Rh in Fm-3m, cleavage through a sheet of Au on Rh sites in the (111) plane, 4.0 Au per nm² or 1 per 4 primitive cells of the plane, neutral cell, cut between atomic planes 2.19 Å apart / r2SCAN (remark: r2SCAN probably overstates the clean faces' magnetism) / max. atomic magnetic moment (rigid opening displacement δ = 0.65 Å) 0.34 μB / max. atomic magnetic moment (rigid opening displacement δ = 0.9 Å) 0.50 μB / max. atomic magnetic moment (rigid opening displacement δ = 1.4 Å) 0.64 μB / max. atomic magnetic moment (rigid opening displacement δ = 2.2 Å) 0.70 μB / maximum local magnetic moment at large rigid separation 0.69 μB
Nb in Im-3m, free-standing 1.82 nm thick (111) film, 19 atomic layers / r2SCAN (remark: magnetic here, unlike the bulk, perhaps spuriously; functionals differ widely on its moments) / largest local magnetic moment on any atom 0.64 μB / lowest signed atom-resolved magnetic moment (positive along the largest moment) -0.21 μB / net magnetic moment per 19-atom cell (sum of atomic moments) 1.48 μB
TaN in P-6m2, #187, freestanding 0.72 nm thick membrane with (0001) surface orientation, made, 5 atomic layers, both faces Ta-terminated, with 6.7 H atoms/nm² adsorbed in an ordered layer on the top face / PBEsol on rescaled r2SCAN geometries (remark: functionals differ widely on its moments) / largest local magnetic moment on any atom 0.00 μB
Ti in P6_3/mmc, #194, freestanding 3.94 nm thick membrane with (0001) surface orientation, made, 17 atomic layers / r2SCAN (remark: magnetic here, unlike the bulk, perhaps spuriously; functionals differ widely on its moments) / largest local magnetic moment on any atom 0.92 μB / lowest signed atom-resolved magnetic moment (positive along the largest moment) -0.28 μB / net magnetic moment per 17-atom cell (sum of atomic moments) 1.40 μB